NaAsSe2 [#160]
functional: LAK
ΔEf: -0.5 eV/atom

Sb3AsNb4O16 [#1]
functional: DFT (PBEsol)
remark: doubtful
me*: 1.55 m₀

Ru6MoTi [#123]
functional: hybrid DFT (HSE06)
remark: doubtful: it includes the strain energy of another functional's geometry
ΔEf: -0.1 eV/atom

ScCdCuS3 [#8]
functional: HISS
V/N: 22 Å³/atom

Al3MgSr2 [#8]
functional: AM05
ΔEf: -0.2 eV/atom

VTlF6 [#166]
functional: WC
orientationally averaged effective hole mass (harmonic average): 1.554 m₀

IrCu3 [#139]
functional: DFT (PBEsol)
V/N: 12 Å³/atom

BaSr3Mg2Sb4 [Cm]
functional: DFT (r2SCAN)
total (electronic + ionic) dielectric constant: 15